Calculated properties

We ran r2SCAN on Sb$_{3}$As in R$\bar{3}$m (remark: doubtful: it includes the strain energy of another functional's geometry) and found that its mixing energy relative to Sb and As in the R$\bar{3}$m structure is 13.80 meV per atom.